DFT results

Task: estimate the PBEsol result for orthorhombic Ni2CuPb in #59.
Answer: volume 13.6 Å³/atom